1. β-Si3N4(0001) with 6.0 OH and 6.0 NH per nm², reaction OH* + Hacac → acac* + H2O (Hacac = acetylacetone (enol)), 1.50 nm² cell: HSE06-D3(BJ)//r2SCAN+rVV10 (remark: r2SCAN+rVV10 missed its lab check on barriers; the slab has a lower form) activation energy E_a referenced to the adsorbed state 2.16 eV, transition-state level, with the zero of energy at the separated reactants 1.38 eV